Relaxed structures from a DFT study of the reaction MeOH → OMe* + H* (dissociative adsorption) on bare GaN(10-10)

They can include metastable forms and reference structures, such as a clean host or a free molecule. Learned potentials proposed many of the starting structures, and made any amorphous part.

A slab (CGa48H4N48O), relaxed in r2SCAN+rVV10 with the first 48 atoms held:
102
Lattice="10.8451 0 0 -4.9375 9.0948 0 0 0 27.5" pbc="T T F"
N 8.517 0.959 6
N 0.464 2.475 6
N 3.256 3.991 6
N 6.048 5.507 6
N -2.005 7.022 6
N 0.787 8.538 6
Ga 1.319 0.9 6.248
Ga 4.111 2.416 6.248
Ga 6.903 3.932 6.249
Ga -1.15 5.448 6.248
Ga 1.642 6.963 6.248
Ga 4.434 8.479 6.248
Ga 6.825 0.746 6.797
Ga -1.228 2.262 6.797
Ga 1.564 3.777 6.797
Ga 4.356 5.293 6.797
Ga -3.697 6.809 6.797
Ga -0.904 8.325 6.797
N 3.105 0.939 6.881
N 5.897 2.455 6.882
N -2.155 3.97 6.882
N 0.637 5.486 6.881
N 3.429 7.002 6.881
N -4.624 8.518 6.881
N 7.118 0.207 8.729
N -0.935 1.723 8.729
N 1.857 3.238 8.729
N 4.649 4.754 8.729
N -3.404 6.27 8.729
N -0.612 7.786 8.729
Ga -0.011 0.02 8.779
Ga 2.781 1.536 8.779
Ga 5.574 3.052 8.779
Ga -2.48 4.567 8.779
Ga 0.313 6.083 8.779
Ga 3.105 7.599 8.779
N 1.699 0.199 9.649
Ga 8.215 1.515 9.622
N 4.491 1.715 9.649
Ga 0.163 3.03 9.622
N 7.283 3.232 9.65
Ga 2.955 4.546 9.622
N -0.77 4.747 9.649
Ga 5.747 6.062 9.622
N 2.023 6.262 9.649
Ga -2.306 7.577 9.622
N 4.815 7.778 9.649
Ga 0.486 9.093 9.622
Ga 1.399 0.755 11.51
N 8.514 0.957 11.48
Ga 4.189 2.27 11.508
N 0.466 2.471 11.478
Ga 6.981 3.786 11.51
N 3.258 3.988 11.479
Ga -1.074 5.308 11.509
N 6.051 5.504 11.479
Ga 1.717 6.822 11.506
N -2.001 7.024 11.48
Ga 4.512 8.34 11.506
N 0.788 8.535 11.477
Ga -1.246 2.294 12.34
Ga 1.546 3.81 12.343
Ga 4.341 5.325 12.342
Ga -3.711 6.843 12.344
Ga 6.799 0.773 12.358
N 3.092 0.965 12.402
N 5.882 2.48 12.401
N -2.17 3.997 12.405
N 0.623 5.512 12.403
N 3.416 7.026 12.397
Ga -0.915 8.36 12.361
N 6.206 8.543 12.404
N 7.126 0.182 14.237
N -0.919 1.699 14.238
N 1.869 3.216 14.239
N 4.663 4.733 14.239
N -3.392 6.247 14.244
N -0.597 7.767 14.237
Ga 2.813 1.51 14.333
Ga 5.576 3.01 14.33
Ga 8.377 4.537 14.337
Ga 0.322 6.061 14.332
Ga 3.122 7.576 14.314
Ga -4.929 9.087 14.335
Ga 8.133 1.659 14.848
Ga 0.082 3.18 14.863
Ga 2.874 4.695 14.858
Ga 5.665 6.213 14.865
Ga -2.379 7.728 14.866
Ga 5.36 0.109 14.986
N 1.701 0.206 15.135
N 7.276 3.229 15.136
N -0.773 4.752 15.138
N 2.023 6.271 15.138
N 4.808 7.786 15.143
N 4.486 1.725 15.152
O 0.604 8.881 16.994
H 2.148 7.569 17.185
H 5.231 0.658 17.288
H 7.534 0.171 17.529
C 1.833 8.496 17.66
H 1.628 8.345 18.719

A slab (CGa48H4N48O), relaxed in r2SCAN+rVV10 with the first 48 atoms held:
102
Lattice="10.8451 0 0 -4.9375 9.0948 0 0 0 27.5" pbc="T T F"
N 8.517 0.959 6
N 0.464 2.475 6
N 3.256 3.991 6
N 6.048 5.507 6
N -2.005 7.022 6
N 0.787 8.538 6
Ga 1.319 0.9 6.248
Ga 4.111 2.416 6.248
Ga 6.903 3.932 6.249
Ga -1.15 5.448 6.248
Ga 1.642 6.963 6.248
Ga 4.434 8.479 6.248
Ga 6.825 0.746 6.797
Ga -1.228 2.262 6.797
Ga 1.564 3.777 6.797
Ga 4.356 5.293 6.797
Ga -3.697 6.809 6.797
Ga -0.904 8.325 6.797
N 3.105 0.939 6.881
N 5.897 2.455 6.882
N -2.155 3.97 6.882
N 0.637 5.486 6.881
N 3.429 7.002 6.881
N -4.624 8.518 6.881
N 7.118 0.207 8.729
N -0.935 1.723 8.729
N 1.857 3.238 8.729
N 4.649 4.754 8.729
N -3.404 6.27 8.729
N -0.612 7.786 8.729
Ga -0.011 0.02 8.779
Ga 2.781 1.536 8.779
Ga 5.574 3.052 8.779
Ga -2.48 4.567 8.779
Ga 0.313 6.083 8.779
Ga 3.105 7.599 8.779
N 1.699 0.199 9.649
Ga 8.215 1.515 9.622
N 4.491 1.715 9.649
Ga 0.163 3.03 9.622
N 7.283 3.232 9.65
Ga 2.955 4.546 9.622
N -0.77 4.747 9.649
Ga 5.747 6.062 9.622
N 2.023 6.262 9.649
Ga -2.306 7.577 9.622
N 4.815 7.778 9.649
Ga 0.486 9.093 9.622
Ga 1.4 0.755 11.51
N 8.513 0.957 11.48
Ga 4.189 2.27 11.508
N 0.466 2.471 11.478
Ga 6.981 3.786 11.51
N 3.258 3.988 11.479
Ga -1.074 5.308 11.509
N 6.051 5.504 11.479
Ga 1.717 6.822 11.506
N -2.002 7.023 11.48
Ga 4.511 8.34 11.507
N 0.788 8.535 11.476
Ga 9.598 2.294 12.341
Ga 1.546 3.81 12.343
Ga 4.341 5.325 12.342
Ga -3.711 6.842 12.345
Ga 6.799 0.773 12.359
N 3.092 0.965 12.402
N 5.882 2.48 12.401
N -2.17 3.997 12.405
N 0.623 5.512 12.403
N 3.416 7.026 12.398
Ga -0.915 8.36 12.36
N 6.206 8.543 12.403
N 7.125 0.182 14.238
N -0.92 1.699 14.238
N 1.869 3.216 14.239
N 4.663 4.733 14.239
N -3.392 6.247 14.243
N -0.597 7.767 14.235
Ga 2.813 1.51 14.333
Ga 5.576 3.01 14.331
Ga 8.377 4.538 14.337
Ga 0.322 6.061 14.331
Ga 3.121 7.576 14.315
Ga -4.928 9.087 14.333
Ga 8.133 1.659 14.848
Ga 0.082 3.181 14.863
Ga 2.874 4.695 14.858
Ga 5.665 6.214 14.864
Ga -2.378 7.728 14.865
Ga 5.359 0.108 14.986
N 1.701 0.206 15.134
N 7.276 3.229 15.136
N -0.773 4.752 15.139
N 2.022 6.271 15.137
N 4.808 7.786 15.142
N 4.486 1.726 15.152
O 0.58 8.871 16.992
H 2.066 7.501 17.223
H 5.219 0.652 17.29
H 7.514 0.083 17.562
C 1.779 8.443 17.686
H 1.547 8.313 18.742

A slab (CGa48H4N48O), relaxed in r2SCAN+rVV10 with the first 48 atoms held:
102
Lattice="10.8451 0 0 -4.9375 9.0948 0 0 0 27.5" pbc="T T F"
N 8.517 0.959 6
N 0.464 2.475 6
N 3.256 3.991 6
N 6.048 5.507 6
N -2.005 7.022 6
N 0.787 8.538 6
Ga 1.319 0.9 6.248
Ga 4.111 2.416 6.248
Ga 6.903 3.932 6.249
Ga -1.15 5.448 6.248
Ga 1.642 6.964 6.248
Ga 4.434 8.479 6.248
Ga 6.825 0.746 6.797
Ga -1.228 2.262 6.797
Ga 1.564 3.777 6.797
Ga 4.356 5.293 6.797
Ga -3.697 6.809 6.797
Ga -0.904 8.325 6.797
N 3.105 0.939 6.881
N 5.898 2.455 6.882
N -2.156 3.97 6.882
N 0.637 5.486 6.881
N 3.429 7.002 6.882
N -4.624 8.518 6.882
N 7.118 0.207 8.729
N -0.935 1.723 8.729
N 1.857 3.238 8.729
N 4.649 4.754 8.729
N -3.404 6.27 8.729
N -0.612 7.786 8.729
Ga -0.011 0.02 8.779
Ga 2.781 1.536 8.779
Ga 5.574 3.052 8.779
Ga -2.48 4.567 8.779
Ga 0.313 6.083 8.779
Ga 3.105 7.599 8.779
N 1.699 0.199 9.649
Ga 8.215 1.515 9.622
N 4.491 1.715 9.649
Ga 0.162 3.03 9.622
N 7.283 3.232 9.65
Ga 2.955 4.546 9.622
N -0.77 4.747 9.649
Ga 5.746 6.062 9.622
N 2.023 6.262 9.649
Ga -2.306 7.578 9.622
N 4.815 7.778 9.649
Ga 0.486 9.093 9.622
Ga 1.389 0.77 11.495
N 8.527 0.965 11.483
Ga 4.185 2.279 11.505
N 0.463 2.475 11.473
Ga 6.981 3.784 11.511
N 3.248 3.986 11.477
Ga -1.07 5.299 11.507
N 6.044 5.501 11.482
Ga 1.724 6.818 11.509
N -2.004 7.019 11.479
Ga 4.508 8.341 11.506
N 0.794 8.539 11.48
Ga 6.818 0.782 12.349
Ga 7.131 6.831 12.336
Ga -0.914 8.351 12.335
N 3.083 0.951 12.404
Ga -1.229 2.308 12.382
N 5.877 2.476 12.404
Ga 1.529 3.809 12.374
N 8.672 3.999 12.394
Ga 4.328 5.318 12.351
N 0.621 5.519 12.389
N 3.421 7.03 12.403
N -4.623 8.544 12.406
N 7.135 0.182 14.248
N -0.917 1.715 14.24
N 1.853 3.226 14.214
N 4.657 4.724 14.25
N 7.45 6.237 14.24
N -0.59 7.761 14.238
Ga 10.779 0.001 14.275
Ga 2.819 1.576 14.27
Ga 5.594 3.023 14.34
Ga -2.427 4.515 14.331
Ga 0.33 6.01 14.327
Ga 3.114 7.561 14.34
Ga 5.353 0.147 14.869
Ga 8.155 1.661 14.882
Ga 2.86 4.67 14.891
Ga 5.659 6.196 14.869
Ga -2.337 7.633 14.869
N 1.711 0.175 15.109
N 4.48 1.711 15.136
N 7.284 3.231 15.124
N -0.769 4.75 15.136
N 2.02 6.261 15.128
N 4.821 7.779 15.134
Ga 0.116 3.108 15.186
H 1.518 0.534 16.052
O 0.636 2.303 16.761
H 2.442 3.304 17.118
C 1.445 3.112 17.576
H 0.988 4.086 17.792
H 1.644 2.603 18.524

A slab (CGa48H4N48O), relaxed in r2SCAN+rVV10 with the first 48 atoms held:
102
Lattice="10.8451 0 0 -4.9375 9.0948 0 0 0 27.5" pbc="T T F"
N 8.517 0.959 6
N 0.464 2.475 6
N 3.256 3.991 6
N 6.048 5.507 6
N -2.005 7.022 6
N 0.787 8.538 6
Ga 1.319 0.9 6.248
Ga 4.111 2.416 6.248
Ga 6.903 3.932 6.249
Ga -1.15 5.448 6.248
Ga 1.642 6.963 6.248
Ga 4.434 8.479 6.248
Ga 6.825 0.746 6.797
Ga -1.228 2.262 6.797
Ga 1.564 3.777 6.797
Ga 4.356 5.293 6.797
Ga -3.697 6.809 6.797
Ga -0.904 8.325 6.797
N 3.105 0.939 6.881
N 5.897 2.455 6.882
N -2.155 3.97 6.882
N 0.637 5.486 6.881
N 3.429 7.002 6.881
N -4.624 8.518 6.881
N 7.118 0.207 8.729
N -0.935 1.723 8.729
N 1.857 3.238 8.729
N 4.649 4.754 8.729
N -3.404 6.27 8.729
N -0.612 7.786 8.729
Ga -0.011 0.02 8.779
Ga 2.781 1.536 8.779
Ga 5.574 3.052 8.779
Ga -2.48 4.567 8.779
Ga 0.313 6.083 8.779
Ga 3.105 7.599 8.779
N 1.699 0.199 9.649
Ga 8.215 1.515 9.622
N 4.491 1.715 9.649
Ga 0.163 3.03 9.622
N 7.283 3.232 9.65
Ga 2.955 4.546 9.622
N -0.77 4.747 9.649
Ga 5.747 6.062 9.622
N 2.023 6.262 9.649
Ga -2.306 7.577 9.622
N 4.815 7.778 9.649
Ga 0.486 9.093 9.622
Ga 1.397 0.754 11.506
N 8.512 0.96 11.478
Ga 4.185 2.277 11.494
N 0.463 2.469 11.484
Ga 6.984 3.786 11.505
N 3.254 3.99 11.48
Ga -1.078 5.308 11.51
N 6.054 5.503 11.481
Ga 1.717 6.823 11.506
N -1.999 7.029 11.484
Ga 4.513 8.345 11.506
N 0.788 8.536 11.472
Ga 1.536 3.818 12.341
Ga 4.338 5.334 12.337
Ga 6.803 0.759 12.371
N 3.104 0.965 12.398
Ga 9.592 2.288 12.358
N 5.874 2.471 12.394
N 8.672 3.994 12.405
N 0.617 5.516 12.399
Ga -3.708 6.844 12.351
N 3.418 7.03 12.389
Ga -0.897 8.352 12.381
N -4.636 8.546 12.404
N 7.118 0.193 14.216
N 1.871 3.209 14.24
N 4.667 4.722 14.236
N -3.388 6.244 14.249
Ga 2.76 1.486 14.267
N 9.919 1.696 14.257
Ga 5.627 3.036 14.264
Ga 8.379 4.53 14.342
Ga 0.313 6.069 14.337
Ga 3.12 7.591 14.312
N -0.593 7.787 14.252
Ga -4.932 9.086 14.341
Ga 2.869 4.705 14.838
Ga 8.131 1.627 14.919
Ga 0.079 3.176 14.875
Ga 5.669 6.207 14.869
Ga -2.369 7.718 14.884
N 1.705 0.202 15.135
N 4.493 1.702 15.083
N 7.275 3.222 15.135
N -0.772 4.748 15.129
N 2.024 6.271 15.096
N 4.812 7.777 15.124
Ga 0.509 9.089 15.171
H 4.38 1.927 16.073
H 7.629 0.663 17.036
O 0.778 8.885 16.953
H 2.643 7.985 17.185
C 2.086 8.897 17.433
H 2.078 9.033 18.518

A slab (CGa48H4N48O), relaxed in r2SCAN+rVV10 with the first 48 atoms held:
102
Lattice="10.8451 0 0 -4.9375 9.0948 0 0 0 27.5" pbc="T T F"
N 8.517 0.959 6
N 0.464 2.475 6
N 3.256 3.991 6
N 6.048 5.507 6
N -2.005 7.022 6
N 0.787 8.538 6
Ga 1.319 0.9 6.248
Ga 4.111 2.416 6.248
Ga 6.903 3.932 6.249
Ga -1.15 5.448 6.248
Ga 1.642 6.963 6.248
Ga 4.434 8.479 6.248
Ga 6.825 0.746 6.797
Ga -1.228 2.262 6.797
Ga 1.564 3.777 6.797
Ga 4.356 5.293 6.797
Ga -3.697 6.809 6.797
Ga -0.904 8.325 6.797
N 3.105 0.939 6.881
N 5.897 2.455 6.882
N -2.155 3.97 6.882
N 0.637 5.486 6.881
N 3.429 7.002 6.881
N -4.624 8.518 6.881
N 7.118 0.207 8.729
N -0.935 1.723 8.729
N 1.857 3.238 8.729
N 4.649 4.754 8.729
N -3.404 6.27 8.729
N -0.612 7.786 8.729
Ga -0.011 0.02 8.779
Ga 2.781 1.536 8.779
Ga 5.574 3.052 8.779
Ga -2.48 4.567 8.779
Ga 0.313 6.083 8.779
Ga 3.105 7.599 8.779
N 1.699 0.199 9.649
Ga 8.215 1.515 9.622
N 4.491 1.715 9.649
Ga 0.163 3.03 9.622
N 7.283 3.232 9.65
Ga 2.955 4.546 9.622
N -0.77 4.747 9.649
Ga 5.747 6.062 9.622
N 2.023 6.262 9.649
Ga -2.306 7.577 9.622
N 4.815 7.778 9.649
Ga 0.486 9.093 9.622
Ga 1.398 0.752 11.504
N 8.509 0.959 11.483
Ga 4.186 2.278 11.494
N 0.465 2.468 11.481
Ga 6.983 3.786 11.505
N 3.257 3.991 11.481
Ga -1.078 5.308 11.509
N 6.053 5.503 11.482
Ga 1.719 6.822 11.509
N -2.001 7.027 11.481
Ga 4.512 8.343 11.509
N 0.79 8.534 11.471
Ga 9.595 2.29 12.349
Ga 1.538 3.818 12.339
Ga 4.337 5.339 12.34
Ga 6.799 0.752 12.379
N 3.106 0.964 12.394
N 5.876 2.468 12.396
N 8.672 3.994 12.404
N 0.617 5.513 12.396
Ga -3.707 6.843 12.351
N 3.416 7.035 12.397
Ga -0.897 8.349 12.375
N -4.634 8.545 12.404
N 7.102 0.191 14.247
N -0.92 1.695 14.248
N 1.873 3.203 14.236
N 4.671 4.723 14.238
N -0.593 7.783 14.231
Ga 2.764 1.481 14.261
Ga 5.629 3.039 14.262
Ga 8.38 4.535 14.341
Ga 0.313 6.069 14.335
N -3.388 6.246 14.253
Ga 3.114 7.592 14.337
Ga -4.926 9.083 14.341
Ga 2.872 4.698 14.835
Ga 8.133 1.639 14.876
Ga 0.083 3.176 14.87
Ga 5.668 6.211 14.873
Ga -2.359 7.715 14.888
N 1.711 0.2 15.136
N 4.495 1.713 15.092
N 7.278 3.222 15.137
N -0.771 4.746 15.125
N 2.025 6.258 15.085
N 4.814 7.782 15.129
Ga 0.477 9.078 15.2
H 4.347 1.98 16.065
O 0.586 8.608 16.938
H 6.239 1.317 17.745
C 5.524 0.501 17.938
H 4.53 0.955 18.081
H 5.804 0.04 18.89

A slab (CGa48H4N48O), relaxed in r2SCAN+rVV10 with the first 48 atoms held:
102
Lattice="10.8451 0 0 -4.9375 9.0948 0 0 0 27.5" pbc="T T F"
N 8.517 0.959 6
N 0.464 2.475 6
N 3.256 3.991 6
N 6.048 5.507 6
N -2.005 7.022 6
N 0.787 8.538 6
Ga 1.319 0.9 6.248
Ga 4.111 2.416 6.248
Ga 6.903 3.932 6.249
Ga -1.15 5.448 6.248
Ga 1.642 6.963 6.248
Ga 4.434 8.479 6.248
Ga 6.825 0.746 6.797
Ga -1.228 2.262 6.797
Ga 1.564 3.777 6.797
Ga 4.356 5.293 6.797
Ga -3.697 6.809 6.797
Ga -0.904 8.325 6.797
N 3.105 0.939 6.881
N 5.897 2.455 6.882
N -2.155 3.97 6.882
N 0.637 5.486 6.881
N 3.429 7.002 6.881
N -4.624 8.518 6.881
N 7.118 0.207 8.729
N -0.935 1.723 8.729
N 1.857 3.238 8.729
N 4.649 4.754 8.729
N -3.404 6.27 8.729
N -0.612 7.786 8.729
Ga -0.011 0.02 8.779
Ga 2.781 1.536 8.779
Ga 5.574 3.052 8.779
Ga -2.48 4.567 8.779
Ga 0.313 6.083 8.779
Ga 3.105 7.599 8.779
N 1.699 0.199 9.649
Ga 8.215 1.515 9.622
N 4.491 1.715 9.649
Ga 0.163 3.03 9.622
N 7.283 3.232 9.65
Ga 2.955 4.546 9.622
N -0.77 4.747 9.649
Ga 5.747 6.062 9.622
N 2.023 6.262 9.649
Ga -2.306 7.577 9.622
N 4.815 7.778 9.649
Ga 0.486 9.093 9.622
Ga 1.392 0.756 11.511
N 8.532 0.963 11.454
Ga 4.179 2.278 11.492
N 0.449 2.467 11.502
Ga 6.99 3.792 11.503
N 3.244 3.984 11.481
Ga -1.079 5.302 11.515
N 6.06 5.507 11.481
Ga 1.718 6.822 11.505
N -1.992 7.034 11.502
Ga 4.517 8.343 11.506
N 0.78 8.529 11.456
Ga 6.816 0.772 12.303
Ga 1.526 3.815 12.35
Ga 4.34 5.325 12.327
N 3.106 0.963 12.41
Ga 9.574 2.27 12.406
N 5.872 2.476 12.378
N 8.673 3.989 12.412
N 0.615 5.521 12.408
Ga -3.707 6.85 12.36
N 3.425 7.015 12.374
Ga -0.883 8.357 12.395
N -4.637 8.551 12.418
N 7.148 0.172 14.062
Ga 5.643 3.051 14.246
N 4.659 4.721 14.228
Ga 2.754 1.486 14.273
N 9.856 1.68 14.329
N 1.858 3.205 14.256
Ga 8.374 4.508 14.349
Ga 0.317 6.064 14.346
N -3.374 6.245 14.255
Ga 3.126 7.585 14.287
N -0.553 7.814 14.327
Ga 10.833 0 14.364
Ga 2.862 4.709 14.838
Ga 0.052 3.157 14.893
Ga 5.674 6.201 14.864
Ga -2.363 7.723 14.891
Ga 5.561 0.072 15.097
Ga 8.026 1.541 15.078
N 4.499 1.702 15.093
N 7.263 3.225 15.149
N -0.774 4.749 15.139
N 2.025 6.28 15.107
N 4.809 7.764 15.125
N 1.704 0.202 15.151
H 4.381 1.985 16.066
O 6.808 0.514 16.538
H 6.185 2.143 17.678
C 6.456 1.085 17.788
H 5.622 0.541 18.239
H 7.308 1.02 18.47

A slab (CGa48H4N48O), relaxed in r2SCAN+rVV10 with the first 48 atoms held:
102
Lattice="10.8451 0 0 -4.9375 9.0948 0 0 0 27.5" pbc="T T F"
N 8.517 0.959 6
N 0.464 2.475 6
N 3.256 3.991 6
N 6.048 5.507 6
N -2.005 7.022 6
N 0.787 8.538 6
Ga 1.319 0.9 6.248
Ga 4.111 2.416 6.248
Ga 6.903 3.932 6.249
Ga -1.15 5.448 6.248
Ga 1.642 6.964 6.248
Ga 4.434 8.479 6.248
Ga 6.825 0.746 6.797
Ga -1.228 2.262 6.797
Ga 1.564 3.777 6.797
Ga 4.356 5.293 6.797
Ga -3.697 6.809 6.797
Ga -0.904 8.325 6.797
N 3.105 0.939 6.881
N 5.898 2.455 6.882
N -2.156 3.97 6.882
N 0.637 5.486 6.881
N 3.429 7.002 6.882
N -4.624 8.518 6.882
N 7.118 0.207 8.729
N -0.935 1.723 8.729
N 1.857 3.238 8.729
N 4.649 4.754 8.729
N -3.404 6.27 8.729
N -0.612 7.786 8.729
Ga -0.011 0.02 8.779
Ga 2.781 1.536 8.779
Ga 5.574 3.052 8.779
Ga -2.48 4.567 8.779
Ga 0.313 6.083 8.779
Ga 3.105 7.599 8.779
N 1.699 0.199 9.649
Ga 8.215 1.515 9.622
N 4.491 1.715 9.649
Ga 0.162 3.03 9.622
N 7.283 3.232 9.65
Ga 2.955 4.546 9.622
N -0.77 4.747 9.649
Ga 5.746 6.062 9.622
N 2.023 6.262 9.649
Ga -2.306 7.578 9.622
N 4.815 7.778 9.649
Ga 0.486 9.093 9.622
Ga 1.398 0.753 11.506
N 8.508 0.96 11.482
Ga 4.186 2.277 11.495
N 0.464 2.468 11.481
Ga 6.983 3.786 11.507
N 3.256 3.991 11.48
Ga -1.08 5.309 11.506
N 6.053 5.503 11.481
Ga 1.718 6.823 11.506
N -2.001 7.03 11.482
Ga 4.512 8.345 11.506
N 0.789 8.535 11.473
Ga 1.538 3.816 12.339
Ga 4.338 5.336 12.339
Ga 6.798 0.756 12.379
N 3.104 0.966 12.398
Ga 9.594 2.291 12.352
N 5.875 2.471 12.398
N 8.673 3.996 12.404
N 0.617 5.512 12.391
Ga -3.708 6.844 12.351
N 3.417 7.033 12.392
Ga -0.898 8.352 12.379
N -4.636 8.546 12.404
N 7.111 0.19 14.24
N 1.872 3.208 14.238
N 4.666 4.726 14.238
N -0.594 7.781 14.24
Ga 2.766 1.486 14.27
N 9.92 1.698 14.251
Ga 5.624 3.037 14.27
Ga 8.38 4.538 14.341
Ga 0.311 6.066 14.319
N -3.389 6.248 14.25
Ga 3.119 7.592 14.32
Ga -4.932 9.086 14.34
Ga 2.868 4.705 14.838
Ga 8.126 1.642 14.885
Ga 0.081 3.177 14.872
Ga 5.668 6.211 14.872
Ga -2.366 7.722 14.884
N 1.705 0.204 15.132
N 4.498 1.704 15.088
N 7.277 3.229 15.132
N -0.769 4.751 15.129
N 2.019 6.27 15.086
N 4.811 7.781 15.129
Ga 0.492 9.08 15.201
H 4.38 1.92 16.08
O 0.563 8.952 16.994
H 0.542 6.929 17.526
H 2.128 7.699 17.585
C 1.059 7.869 17.754
H 0.905 8.101 18.812
